Calculated properties

Formula	Symmetry	Case	Method	Remark	Result
B3 MgTe	-	As-for-Te substitution (As_Te)	r²SCAN+rVV10, against HSE06's band edges	-	position of the defect's donor level below E_CBM 3.03 eV; defect acceptor level above the valence band edge 0.84 eV; deepest defect level measured from the nearest band edge 0.84 eV
Ba3Sc4O9	R-3m	interstitial Cu	r²SCAN, against HSE06's band edges	-	position of the defect's donor level below E_CBM 1.00 eV; defect acceptor level above the valence band edge 3.95 eV; deepest defect level measured from the nearest band edge 1.82 eV
orthorhombic perovskite PbZrO3	Pbam	Cr-for-Zr substitution (Cr_Zr)	r²SCAN, against HSE06's band edges	-	position of the defect's donor level below E_CBM 2.81 eV; defect acceptor level above the valence band edge 1.22 eV; deepest defect level measured from the nearest band edge 1.22 eV; defect emission peak energy 1.57 eV; classical carrier capture barrier ΔEb 0.57 eV
zinc-blende InSb	F-43m	interstitial P	a hydrogen-like model (on r²SCAN's band mass)	a hydrogen-like estimate	position of the defect's donor level below E_CBM 0.00 eV; deepest defect level measured from the nearest band edge 0.00 eV
3R-MoSe2	-	F at an interstitial site (F_i)	r²SCAN+rVV10, against HSE06's band edges	-	position of the defect's donor level below E_CBM 1.40 eV
ordered Bi2Te1.5Se1.5	R3m	Al at an interstitial site (Al_i)	a hydrogen-like model (on r²SCAN+rVV10's band mass)	a hydrogen-like estimate	position of the defect's donor level below E_CBM 0.00 eV; deepest defect level measured from the nearest band edge 0.01 eV
Y6MoO12	R-3	Ti on Mo's site	r²SCAN, against HSE06's band edges	-	position of the defect's donor level below E_CBM 2.72 eV; defect acceptor level above the valence band edge 1.24 eV; deepest defect level measured from the nearest band edge 1.24 eV
ordered ZnSnSb0.5P1.5	C2	Na at an interstitial site (Na_i)	r²SCAN+rVV10, against HSE06's band edges	-	position of the defect's donor level below E_CBM 0.03 eV; deepest defect level measured from the nearest band edge 0.03 eV
orthorhombic CaTiO3	-	H at an interstitial site (H_i)	a hydrogen-like model (on r²SCAN's band mass)	a hydrogen-like estimate	position of the defect's donor level below E_CBM 0.00 eV; deepest defect level measured from the nearest band edge 0.00 eV
SnNbO4	Cm	Hf-for-Nb substitution (Hf_Nb)	r²SCAN, against HSE06's band edges	-	position of the defect's donor level below E_CBM 0.80 eV; defect acceptor level above the valence band edge 1.10 eV; deepest defect level measured from the nearest band edge 0.80 eV
LiLaW2O8	P-1	Nb on W's site	r²SCAN, against HSE06's band edges	-	position of the defect's donor level below E_CBM 3.52 eV; deepest defect level measured from the nearest band edge 1.53 eV; defect acceptor level above the valence band edge 1.53 eV; classical carrier capture barrier ΔEb 0.75 eV; acceptor PL peak energy 2.13 eV
Sr7W4O19	C2/m	As-for-W substitution (As_W)	r²SCAN, against HSE06's band edges	-	position of the defect's donor level below E_CBM 2.92 eV; defect acceptor level above the valence band edge 1.38 eV; deepest defect level measured from the nearest band edge 1.38 eV